triclinic Na3LiInVO6 (P1)
functional: PBE+U
remark: doubtful: it includes the strain energy of another functional's geometry
mixing energy relative to Li4InVO6 and Na4InVO6 in the Cm structure: 25.35 meV atom⁻¹

triclinic NaLi3InVO6 (P1)
functional: PBE+U
remark: doubtful: it includes the strain energy of another functional's geometry
mixing energy relative to Li4InVO6 and Na4InVO6 in the Cm structure: -11.81 meV atom⁻¹